Calculated properties

| Compound | Case | Method | Remark | Result |
|---|---|---|---|---|
| W (110), bare | reaction MoF6 → MoF5* + F* at a full inhibitor layer of ethanol (bound by EtOH → C2H5O* + ½ H2; 6.7 per nm²), supercell area of 1.48 nm² | r2SCAN+rVV10 | not checked against measurements | reaction energy with the products still adsorbed, referenced to the separated reactants -3.19 eV |
| Cu (111), bare | reaction [C5H7O2]* + Ru(PhEt)(Et-chd) → [C5H7O2]Ru(PhEt)* + Et-chd (Ru(PhEt)(Et-chd) = (1-ethyl-1,4-cyclohexadiene)(ethylbenzene)ruthenium) at a full inhibitor layer of acetylacetone (enol) (bound by Hacac → C5H7O2* + ½ H2; 2.7 per nm²), supercell area of 1.48 nm² | r2SCAN+rVV10 | not checked against measurements | ΔE, separated reactants → separated products -0.04 eV |
| a-MoO3 surface (4.1 OH nm⁻²) representing the native oxide of molybdenum | reaction Mo(C6H6)2 → C12H11Mo* + H* (by C-H scission, and then H2O leaves to the gas, taking the surface's OH with it), supercell area of 1.46 nm² | rev-vdW-DF2//r2SCAN+rVV10 | not checked against measurements; a structure isn't fully relaxed; one patch of a glass that a learned potential made; other bonds change too | ΔE_rxn (separated reactants → separated products, surface annealed) -0.44 eV |
| amorphous HfO2 with 6.7 F per nm² | reaction [C4H9S]* + Ru(tmm)(CO)3 → [C4H9S]Ru(tmm)(CO)2* + CO (Ru(tmm)(CO)3 = tricarbonyl(trimethylenemethane)ruthenium) at a full inhibitor layer of butanethiol (bound by BuSH + F* → C4H9S* + HF; 4.2 per nm²), less one molecule per cell,, 1.19 nm² cell | optB88-vdW//r2SCAN+rVV10 | not checked against measurements; one patch of a glass that a learned potential made; the slab has a lower form | reaction energy with the products still adsorbed, referenced to the separated reactants 0.51 eV |
| Mo (110), bare | reaction MoO2Cl2 → MoO2Cl* + Cl* at a full inhibitor layer of benzoic acid (bound by PhCOOH → C7H5O2* + ½ H2; 2.0 per nm²), less one molecule per cell,, supercell area of 1.54 nm² | optB88-vdW//r2SCAN+rVV10 | not checked against measurements | reaction energy with the products still adsorbed, referenced to the separated reactants -5.09 eV |
| a-WO3 with 4.1 OH/nm² (W native oxide model) | reaction Ru(EtCp)(dmpd) → C14H19Ru* + H* (by C-H scission; Ru(EtCp)(dmpd) = (2,4-dimethylpentadienyl)(ethylcyclopentadienyl)ruthenium), supercell area of 1.46 nm² | rev-vdW-DF2//r2SCAN+rVV10 | not checked against measurements; its electronic state is in doubt; one patch of a glass that a learned potential made | E(adsorbed products) − E(separated reactants), with the surface annealed 0.10 eV |
| Si(100)-(2×1), with one H on each dimer atom | reaction Si-H* + Ru(dmpd)2 → Si-Ru(dmpd)* + Hdmpd (with further changes of bonds; Ru(dmpd)2 = bis(2,4-dimethylpentadienyl)ruthenium), 1.18 nm² cell | HSE06-D3(BJ)//r2SCAN+rVV10 with a ωB97M-V cluster correction | not checked against measurements | reaction energy with the products still adsorbed, referenced to the separated reactants -0.68 eV |
| bare TiN(100) | reaction 2 C8H17S* → C16H34S* + S* at a full inhibitor layer of 1-octanethiol (bound by OctSH → C8H17S* + ½ H2; 5.6 per nm²), 1.78 nm² cell | r2SCAN+rVV10 | this method missed its lab check on layers' densities and losses; other bonds change too; the products may lie far above their lowest places | ΔE_rxn to the adsorbed products 0.89 eV |
| OCH3-covered SiO2(101) in the α-cristobalite phase with an areal density of 4.9 OCH3/nm² | reaction RuO4 → RuO4* (with its Ru=O added across a bond of the surface's Si, which opens), supercell area of 1.63 nm² | optB88-vdW//r2SCAN+rVV10 | not checked against measurements; the product is barely a minimum | reaction energy with the products still adsorbed, referenced to the separated reactants 1.43 eV |
| bare Ru(0001) | reaction Cu(dmap)2 → C10H23CuN2O2* + H* (by C-H scission; Cu(dmap)2 = bis(1-dimethylamino-2-propoxo)copper), 1.57 nm² cell | r2SCAN+rVV10 | not checked against measurements; other bonds change too | reaction energy with the products still adsorbed, referenced to the separated reactants -4.97 eV |
| amorphous Al2O3 with no terminating surface groups | reaction [C6H6N]* + HfCl4 → Cl* + [C6H6N]HfCl3 at a full inhibitor layer of aniline (bound by aniline → C6H6N* + H*; 2.7 per nm²), less one molecule per cell,, supercell area of 1.11 nm² | r2SCAN+rVV10 | not checked against measurements; one patch of a glass that a learned potential made | ΔE, separated reactants → separated products 0.32 eV |
| AlN(0001), with NH2 on three in four of the top Al atoms and NH3 on the rest, carrying the product of Mo(cht)(CO)3 → Mo(cht)(CO)2* + CO | reaction Mo(cht)(CO)2* + H2 → Mo(cht)(CO)2(H2) (which leaves the surface), supercell area of 1.00 nm² | rev-vdW-DF2//r2SCAN+rVV10 | not checked against measurements; the polar slab has an unscreened field | ΔE, separated reactants → separated products 0.38 eV |
| wurtzite CoO(0001) with 5.7 bridging OH per nm² (a model of cobalt's native oxide), carrying the product of MoOF4 → MoOF3* + F* | reaction MoOF3* + H2 → MoHOF2* + HF, supercell area of 1.40 nm² | HSE06-D3(BJ)//r2SCAN+rVV10 | not checked against measurements; its electronic state is in doubt; the precursor's own reaction is doubtful | reaction energy with the products still adsorbed, referenced to the separated reactants 1.38 eV; ΔE, separated reactants → separated products 1.21 eV; energy required to desorb the gaseous product -0.17 eV |
| Co (0001), bare | reaction [C4H9O3P]H* + MoCl5 → [C4H9O3P]MoCl4* + HCl at a full inhibitor layer of butylphosphonic acid (bound by BuPO3H2 → PC4H10O3* + ½ H2; 5.4 per nm²), less one molecule per cell,, supercell area of 1.47 nm² | r2SCAN+rVV10 | not checked against measurements; its electronic state is in doubt | reaction energy with the products still adsorbed, referenced to the separated reactants -1.26 eV |
| hydroxylated monoclinic ZrO2(-111) facet bearing 4.5 bridging OH groups per square nanometer | reaction Ru(acac)2(CO)2 → Ru(acac)(CO)2* + acac* (Ru(acac)2(CO)2 = bis(acetylacetonato)dicarbonylruthenium), supercell area of 1.33 nm² | rev-vdW-DF2//r2SCAN+rVV10 | not checked against measurements | E(adsorbed products) − E(separated reactants), with the surface annealed -1.65 eV |